Computed values

Crystal; Symmetry; System; Method; Result
Zr2CIn MAX phase; -; -; DFT-PBE; average DOS within approximately ±0.2 eV of the Fermi level 0.281 states/eV per atom
calcium cyanamide; R-3m, No. 166; -1% equibiaxial strain in (0001); DFT-PBEsol; calculated lowest direct bandgap 4.179 eV
AlInN2; P-6m2, No. 187; -; DFT-PBE; "ρ_calc 5.434 g/cm3; mean nearest-neighbor separation 2.068 Å; a-axis length 3.583 Å; c lattice constant 4.668 Å; ⟨dNN⟩ (In site, 5-fold coordination) 2.175 Å"
scandium tantalate; Pnc2, No. 30; +1.6% uniaxial deformation along [001], cell otherwise fixed; MACE-MPA-0 (machine-learned potential); lowest ω_opt(Γ) (< 0 if imaginary) 119.1 1/cm